DFT results

formula  symmetry  case  theory  softest optical mode frequency at q = 0 (negative if unstable) [cm^-1]
hexagonal BiHBr₂  P6₃/mmc  lattice parameters set to YHBr₂ values  rVV10  -45.19
PbS2  Pnnm  -  optB88-vdW  -28.31